{"formula": "Ba2ZnO3", "sg": "C2/c", "xc": "r2SCAN", "G [GPa]": 37, "Young modulus [GPa]": 96}
{"formula": "rhombohedral MgIn₂SnO₆", "sg": "R3", "xc": "r2SCAN", "G [GPa]": 77, "Young modulus [GPa]": 200}